Ge3 Si5 (Cmm2), pressure: 6 GPa | r2SCAN meta-GGA (remark: without LO-TO splitting) | highest zone-center phonon 527 cm⁻¹